Calculated properties

At the RPBE level, Co diffusion in bulk Ru (remark: the same calculation in r2SCAN missed its lab check) shows an activation energy including any defect formation of 4.58 eV. At the r²SCAN level, an O atom (bonded to 2 Ga and 1 Zn; 2.92 Å from the defect) at an O vacancy holding one H (charge -1; as H on metal; the missing O was bonded to 3 Ga; nearest metals Ga at 1.9 Å, Ga at 2.0 Å, Ga at 2.5 Å, Ga at 2.9 Å and Zn at 3.0 Å) in amorphous gallium-zinc oxide (5:1 Ga:Zn) (remark: such values missed their lab check; a learned potential made the glass; metals trap two of the electrons; includes a lasting rearrangement of the glass) shows a quadrupole coupling C_Q of ¹⁷O of 3.05 MHz and a field-gradient asymmetry η of 0.68. According to HSE06 on r2SCAN geometries, an O atom (bonded to 1 In and 3 Zn; 2.84 Å from the defect) at interstitial H (charge -1; as a hydroxyl; nearest metals Zn at 2.3 Å, Zn at 2.3 Å, Zn at 2.6 Å, In at 2.6 Å and In at 2.6 Å) in amorphous indium-zinc oxide (1:5 In:Zn) (remark: such values missed their lab check; a learned potential made the glass; metals trap two of the electrons, and in HSE06 such forms are almost never as stable as charge +1) has a quadrupole coupling C_Q of ¹⁷O of -2.96 MHz. At the harmonic transition-state theory on r2SCAN+rVV10//rev-vdW-DF2 level, the reaction CH3CCHCCH2* → CH2CCHCCH2* + H* on Al/Cu-terminated η2-CuAl(001) (axes b < c < a) (remark: the same calculation in rev-vdW-DF2 missed its lab check on barriers) shows a log10 of the forward rate constant in s⁻¹ (200 °C) of -0.6, a log10 of the forward rate constant in s⁻¹ (300 °C) of 1.6, a log10 of the forward rate constant in s⁻¹ (400 °C) of 3.2 and a log10 of the backward rate constant in s⁻¹ (300 °C, per site at unit coverages) of 5.8.